Relaxed structures from a DFT study of SiHI2 adsorbed on Si-terminated Mo3Si(110) precovered with 14.8 F per nm²

They can include metastable forms and reference structures, such as a clean host or a free molecule. Learned potentials proposed many of the starting structures, and made any amorphous part.

A slab (F20HI2Mo48Si25), relaxed in rev-vdW-DF2 with the first 32 atoms held:
96
Lattice="11.9807 0 0 -3.9936 11.2955 0 0 0 25" pbc="T T F"
Si 5.99 0 6
Si 9.984 1.412 6
Si 1.997 2.824 6
Si 5.99 4.236 6
Si -1.997 5.648 6
Si 1.997 7.06 6
Si 5.99 8.472 6
Si -1.997 9.884 6
Mo 0.499 0.706 6.865
Mo 3.494 0.706 6.865
Mo -0.499 3.53 6.865
Mo 8.486 3.53 6.865
Mo 4.493 6.354 6.865
Mo 7.488 6.354 6.865
Mo 0.499 9.178 6.865
Mo 3.494 9.178 6.865
Mo 7.987 0.706 7.729
Mo 5.99 2.118 7.729
Mo 3.994 3.53 7.729
Mo 1.997 4.942 7.729
Mo 0 6.354 7.729
Mo -1.997 7.766 7.729
Mo 7.987 9.178 7.729
Mo 5.99 10.589 7.729
Mo 1.498 2.118 8.594
Mo 10.483 2.118 8.594
Mo 6.489 4.942 8.594
Mo 9.485 4.942 8.594
Mo 2.496 7.766 8.594
Mo 5.491 7.766 8.594
Mo -1.498 10.589 8.594
Mo 1.498 10.589 8.594
Si 11.965 0.003 9.415
Si 4.006 1.414 9.422
Si 7.982 2.807 9.415
Si 0.012 4.232 9.434
Si 3.985 5.631 9.41
Si 7.997 7.079 9.418
Si 4.013 9.905 9.411
Si -0.017 8.481 9.458
Mo 1.475 6.304 10.342
Mo -1.467 6.394 10.314
Mo 9.45 0.648 10.4
Mo 6.535 0.766 10.397
Mo 5.452 3.467 10.396
Mo 2.549 3.583 10.392
Mo -2.534 9.127 10.383
Mo 6.529 9.253 10.38
Mo 1.993 0.684 11.037
Mo 5.997 6.338 11.017
Mo 2.022 9.178 11.038
Mo 9.985 3.537 11.095
Mo 7.969 4.953 11.1
Mo 4.019 7.772 11.109
Mo 0.017 2.125 11.162
Mo 0.027 10.594 11.205
Mo 4.289 2.011 11.972
Mo 7.676 2.272 11.969
Mo 0.342 4.916 11.983
Mo 3.631 5.095 11.97
Mo -0.377 7.749 12.006
Mo 8.397 7.672 12.014
Mo 4.299 10.444 11.991
Mo 7.656 10.698 11.97
Si 9.937 5.618 12.827
Si 2.006 7.244 12.897
Si 10.341 1.736 13.128
Si -1.585 10.099 13.122
Si 6.545 4.622 13.194
Si 1.27 2.505 13.335
Si 5.249 8.001 13.317
Si 1.253 10.925 13.415
F 8.74 1.244 13.606
F 2.928 2.724 13.639
F -3.212 9.559 13.557
F 4.918 4.414 13.674
F 2.627 5.819 13.735
F 6.906 7.987 13.668
F 2.91 10.915 13.683
F 10.894 0.248 13.828
F 5.067 1.262 13.886
F 6.952 3.101 13.868
F 0.866 4.051 13.921
F -1.024 8.693 13.918
F 5.069 9.583 13.901
F 2.252 8.143 14.232
F 10.501 2.678 14.424
F -1.513 11.092 14.383
F 6.965 5.503 14.473
F 4.782 7.2 14.617
F 0.947 1.725 14.69
F 0.88 10.273 14.821
Si 9.762 5.916 15.266
H 8.934 7.145 15.438
I 0.021 6.454 16.134
I 8.841 4.199 16.766

A slab (F20HI2Mo48Si25), relaxed in rev-vdW-DF2 with the first 32 atoms held:
96
Lattice="11.9807 0 0 -3.9936 11.2955 0 0 0 25" pbc="T T F"
Si 5.99 0 6
Si 9.984 1.412 6
Si 1.997 2.824 6
Si 5.99 4.236 6
Si -1.997 5.648 6
Si 1.997 7.06 6
Si 5.99 8.472 6
Si -1.997 9.884 6
Mo 0.499 0.706 6.865
Mo 3.494 0.706 6.865
Mo -0.499 3.53 6.865
Mo 8.486 3.53 6.865
Mo 4.493 6.354 6.865
Mo 7.488 6.354 6.865
Mo 0.499 9.178 6.865
Mo 3.494 9.178 6.865
Mo 7.987 0.706 7.729
Mo 5.99 2.118 7.729
Mo 3.994 3.53 7.729
Mo 1.997 4.942 7.729
Mo 0 6.354 7.729
Mo -1.997 7.766 7.729
Mo 7.987 9.178 7.729
Mo 5.99 10.589 7.729
Mo 1.498 2.118 8.594
Mo 10.483 2.118 8.594
Mo 6.489 4.942 8.594
Mo 9.485 4.942 8.594
Mo 2.496 7.766 8.594
Mo 5.491 7.766 8.594
Mo -1.498 10.589 8.594
Mo 1.498 10.589 8.594
Si 4.001 1.404 9.425
Si 8.004 2.797 9.434
Si -0.028 4.252 9.445
Si 3.98 5.639 9.403
Si -0.017 8.46 9.417
Si 4.005 9.899 9.419
Si -3.984 11.287 9.431
Si 7.963 7.082 9.457
Mo 5.456 3.486 10.345
Mo 2.512 3.559 10.343
Mo -2.542 9.122 10.303
Mo 6.562 9.269 10.344
Mo 9.414 0.634 10.406
Mo 6.514 0.786 10.413
Mo 1.474 6.257 10.397
Mo -1.456 6.419 10.389
Mo -0.017 2.099 11.043
Mo 7.99 4.96 11.022
Mo 3.972 7.754 11.045
Mo 1.998 9.131 11.066
Mo 0.048 10.609 11.142
Mo 1.988 0.738 11.173
Mo 5.975 6.261 11.169
Mo 9.977 3.526 11.25
Mo 4.361 2.083 11.987
Mo 7.458 2.437 12.001
Mo 0.53 4.68 12.018
Mo 3.579 5.007 11.963
Mo -0.393 7.936 11.981
Mo 4.359 10.409 11.983
Mo 8.425 7.801 12.202
Mo 7.659 10.65 12.176
Si 6.018 8.327 12.597
Si -1.899 9.882 12.679
Si 2.188 7.478 13.147
Si 1.53 10.98 13.206
Si 9.914 2.017 13.265
Si 9.967 4.949 13.332
F 3.925 3.546 13.406
F 9.988 0.339 13.547
Si 1.734 1.636 13.544
Si 6.165 5.389 13.533
F 2.244 5.803 13.614
F -2.203 6.612 13.604
F 5.512 1.311 13.749
F 3.179 10.882 13.705
F 1.352 3.245 13.755
F 6.513 3.776 13.765
F 5.223 9.145 13.831
F 8.33 1.999 13.937
F 0.604 7.569 13.878
F -0.433 5.047 13.958
H 7.653 10.385 14.081
F 2.949 8.027 14.446
F 0.66 0.963 14.542
F 3.029 1.458 14.496
F 4.868 5.633 14.471
F 7.276 6.04 14.503
Si 8.102 8.931 14.452
F 10.688 2.439 14.599
F 0.999 10.318 14.57
F 9.213 4.488 14.664
I -1.691 9.491 15.59
I 6.702 8.623 16.489

A slab (F20HI2Mo48Si25), relaxed in rev-vdW-DF2 with the first 32 atoms held:
96
Lattice="11.9807 0 0 -3.9936 11.2955 0 0 0 25" pbc="T T F"
Si 5.99 0 6
Si 9.984 1.412 6
Si 1.997 2.824 6
Si 5.99 4.236 6
Si -1.997 5.648 6
Si 1.997 7.06 6
Si 5.99 8.472 6
Si -1.997 9.884 6
Mo 0.499 0.706 6.865
Mo 3.494 0.706 6.865
Mo -0.499 3.53 6.865
Mo 8.486 3.53 6.865
Mo 4.493 6.354 6.865
Mo 7.488 6.354 6.865
Mo 0.499 9.178 6.865
Mo 3.494 9.178 6.865
Mo 7.987 0.706 7.729
Mo 5.99 2.118 7.729
Mo 3.994 3.53 7.729
Mo 1.997 4.942 7.729
Mo 0 6.354 7.729
Mo -1.997 7.766 7.729
Mo 7.987 9.178 7.729
Mo 5.99 10.589 7.729
Mo 1.498 2.118 8.594
Mo 10.483 2.118 8.594
Mo 6.489 4.942 8.594
Mo 9.485 4.942 8.594
Mo 2.496 7.766 8.594
Mo 5.491 7.766 8.594
Mo -1.498 10.589 8.594
Mo 1.498 10.589 8.594
Si 4.003 1.419 9.419
Si 7.975 2.801 9.413
Si 0.013 4.25 9.408
Si 3.998 5.637 9.423
Si 0.009 8.464 9.437
Si 3.986 9.896 9.414
Si 7.974 11.281 9.419
Si 7.973 7.069 9.457
Mo -1.459 6.392 10.34
Mo -2.528 9.14 10.308
Mo 9.424 0.645 10.375
Mo 6.529 0.759 10.394
Mo 5.453 3.469 10.393
Mo 2.544 3.59 10.395
Mo 1.465 6.289 10.391
Mo 6.518 9.227 10.374
Mo 0.018 2.116 11.008
Mo 7.995 4.916 11.042
Mo 4.007 7.773 11.042
Mo 1.979 0.724 11.123
Mo 9.991 3.507 11.116
Mo -0.015 10.584 11.105
Mo 5.999 6.332 11.214
Mo 1.998 9.177 11.159
Mo 4.428 1.886 11.968
Mo 7.552 2.339 11.989
Mo 0.409 4.758 11.968
Mo 3.531 5.168 11.971
Mo 8.543 7.652 11.995
Mo -0.533 7.92 11.982
Mo 4.45 10.395 11.966
Mo 7.534 10.697 12.009
Si -2.04 9.902 12.839
Si 9.835 5.582 12.896
Si 5.96 7.988 13.145
Si 1.872 2.119 13.237
Si 1.818 10.814 13.159
Si 10.169 2.304 13.321
Si 2.104 7.816 13.299
Si 6.1 5.053 13.415
F 5.933 9.718 13.526
F 10.764 0.749 13.618
F 5.777 1.208 13.584
F 2.414 6.179 13.648
F 6.658 3.493 13.685
F 1.482 3.723 13.66
F -0.592 5.451 13.737
F 3.415 10.795 13.841
F 8.631 1.912 13.909
F 3.446 2.28 13.894
F 4.499 4.677 13.881
F 0.508 7.697 13.874
F 7.481 7.927 13.93
F 9.067 5.118 14.253
F 5.052 7.634 14.418
F 1.228 1.449 14.549
F 0.979 10.41 14.475
F 10.783 2.982 14.63
F 2.707 8.396 14.661
F 6.584 5.618 14.825
Si -2.156 9.984 15.31
H -1.159 10.974 15.8
I -1.585 7.776 16.228
I 7.669 10.505 16.39

A slab (F20HI2Mo48Si25), relaxed in rev-vdW-DF2 with the first 32 atoms held:
96
Lattice="11.9807 0 0 -3.9936 11.2955 0 0 0 25" pbc="T T F"
Si 5.99 0 6
Si 9.984 1.412 6
Si 1.997 2.824 6
Si 5.99 4.236 6
Si -1.997 5.648 6
Si 1.997 7.06 6
Si 5.99 8.472 6
Si -1.997 9.884 6
Mo 0.499 0.706 6.865
Mo 3.494 0.706 6.865
Mo -0.499 3.53 6.865
Mo 8.486 3.53 6.865
Mo 4.493 6.354 6.865
Mo 7.488 6.354 6.865
Mo 0.499 9.178 6.865
Mo 3.494 9.178 6.865
Mo 7.987 0.706 7.729
Mo 5.99 2.118 7.729
Mo 3.994 3.53 7.729
Mo 1.997 4.942 7.729
Mo 0 6.354 7.729
Mo -1.997 7.766 7.729
Mo 7.987 9.178 7.729
Mo 5.99 10.589 7.729
Mo 1.498 2.118 8.594
Mo 10.483 2.118 8.594
Mo 6.489 4.942 8.594
Mo 9.485 4.942 8.594
Mo 2.496 7.766 8.594
Mo 5.491 7.766 8.594
Mo -1.498 10.589 8.594
Mo 1.498 10.589 8.594
Si 4.015 1.449 9.432
Si 7.985 2.816 9.424
Si 0.025 4.255 9.408
Si 7.99 7.092 9.405
Si -0.009 8.448 9.391
Si 4.013 9.902 9.425
Si 7.984 11.293 9.428
Si 4.013 5.663 9.466
Mo 2.553 3.591 10.291
Mo 9.445 0.673 10.407
Mo 6.533 0.768 10.351
Mo 5.467 3.479 10.447
Mo 1.498 6.307 10.393
Mo -1.435 6.445 10.394
Mo -2.546 9.121 10.395
Mo 6.517 9.248 10.399
Mo 8.053 4.969 11.018
Mo 1.988 9.21 11.043
Mo -0.005 10.577 11.012
Mo 2.007 0.697 11.138
Mo -0.002 2.138 11.133
Mo 10.002 3.61 11.085
Mo 6.013 6.346 11.116
Mo 4.013 7.794 11.152
Mo 7.57 2.219 11.972
Mo 0.45 4.769 11.973
Mo 3.513 4.994 12.019
Mo 8.373 7.572 11.972
Mo -0.363 7.966 11.962
Mo 4.323 10.485 12
Mo 7.59 10.775 11.976
Mo 4.393 1.91 12.12
Si 2.038 2.838 12.759
Si 1.716 11.161 12.907
Si 9.934 5.197 13.165
Si 5.496 8.02 13.248
Si -1.828 10.545 13.226
Si 10.611 1.927 13.295
Si 6.332 5.059 13.281
Si 2.422 7.676 13.259
F 6.908 3.495 13.603
F 7.264 0.124 13.705
F 8.988 1.949 13.725
F -2.385 6.799 13.687
F 0.776 7.529 13.736
F 7.133 8.131 13.711
F -1.136 9.095 13.724
F -3.358 9.969 13.719
F 2.665 6.102 13.824
F 5.238 9.632 13.794
F 10.782 0.332 13.852
F 4.799 4.741 13.885
F -0.446 5.28 13.879
F 1.12 10.46 14.248
F 9.299 4.488 14.454
F 2.369 0.063 14.59
F -0.779 2.619 14.615
F 7.028 5.71 14.564
F 5.025 7.3 14.604
F 2.825 8.531 14.55
Si 4.444 2.021 14.853
I 2.128 3.155 15.464
H 4.159 0.807 15.644
I 5.985 2.999 16.552

A slab (F20Mo48Si24), relaxed in rev-vdW-DF2 with the first 32 atoms held:
92
Lattice="11.9807 0 0 -3.9936 11.2955 0 0 0 25" pbc="T T F"
Si 5.99 0 6
Si 9.984 1.412 6
Si 1.997 2.824 6
Si 5.99 4.236 6
Si -1.997 5.648 6
Si 1.997 7.06 6
Si 5.99 8.472 6
Si -1.997 9.884 6
Mo 0.499 0.706 6.865
Mo 3.494 0.706 6.865
Mo -0.499 3.53 6.865
Mo 8.486 3.53 6.865
Mo 4.493 6.354 6.865
Mo 7.488 6.354 6.865
Mo 0.499 9.178 6.865
Mo 3.494 9.178 6.865
Mo 7.987 0.706 7.729
Mo 5.99 2.118 7.729
Mo 3.994 3.53 7.729
Mo 1.997 4.942 7.729
Mo 0 6.354 7.729
Mo -1.997 7.766 7.729
Mo 7.987 9.178 7.729
Mo 5.99 10.589 7.729
Mo 1.498 2.118 8.594
Mo 10.483 2.118 8.594
Mo 6.489 4.942 8.594
Mo 9.485 4.942 8.594
Mo 2.496 7.766 8.594
Mo 5.491 7.766 8.594
Mo -1.498 10.589 8.594
Mo 1.498 10.589 8.594
Si 4.007 1.423 9.412
Si 7.977 2.802 9.417
Si 0.006 4.253 9.414
Si 3.997 5.638 9.424
Si 7.958 7.055 9.442
Si 0.01 8.459 9.439
Si 3.989 9.891 9.422
Si 7.974 11.276 9.42
Mo -2.54 9.114 10.261
Mo 9.425 0.646 10.383
Mo 6.532 0.755 10.392
Mo 5.454 3.473 10.395
Mo 2.537 3.588 10.392
Mo 1.457 6.288 10.392
Mo -1.462 6.407 10.363
Mo 6.527 9.229 10.392
Mo 0.002 2.116 11.009
Mo 7.995 4.922 11.049
Mo 4.009 7.769 11.046
Mo 1.976 0.736 11.113
Mo 9.988 3.509 11.127
Mo -0.016 10.578 11.089
Mo 6.005 6.342 11.223
Mo 1.997 9.164 11.187
Mo 4.43 1.877 11.958
Mo 7.545 2.333 11.989
Mo 0.417 4.754 11.977
Mo 3.519 5.165 11.966
Mo 8.522 7.662 12.011
Mo -0.511 7.943 12.012
Mo 4.462 10.386 11.976
Mo 7.556 10.711 12.025
Si -2.06 9.877 12.654
Si 9.825 5.569 12.901
Si 6.007 8.01 13.154
Si 1.83 10.786 13.177
Si 1.879 1.997 13.307
Si 10.176 2.261 13.328
Si 2.043 7.8 13.33
Si 6.076 5.051 13.42
F 5.797 1.189 13.564
F 2.328 6.141 13.635
F 5.948 9.731 13.552
F 10.79 0.731 13.701
F 6.651 3.495 13.686
F 1.407 3.58 13.686
F -0.601 5.448 13.739
F 8.628 1.877 13.897
F 3.456 2.244 13.903
F 4.473 4.67 13.878
F 0.448 7.704 13.944
F 3.414 10.759 13.867
F 7.496 7.931 13.989
F 9.067 5.213 14.293
F 5.044 7.643 14.385
F 0.947 10.415 14.47
F 1.299 1.256 14.605
F 10.753 2.991 14.627
F 2.682 8.342 14.689
F 6.549 5.613 14.834
